DFT results

formula, symmetry, case, functional, E_f(V_O) at E_F = E_VBM + E_g/2 in the O-poor limit [eV]
Ga3O3N, "R-3m, no. 166", V(O), "the study of a defect (r2SCAN, against HSE06's band edges)", 1.13
Sm3SbO3, "C2/m, no. 12", V(O), "the study of a defect (r2SCAN, against HSE06's band edges)", 0.97
GaO, Imm2, O vacancy, "the study of a defect (r2SCAN, against HSE06's band edges)", 1.09
calcium ferrite-type CaAl2O4, Pnma, O vacancy, "the study of a defect (r2SCAN, against HSE06's band edges)", 0.65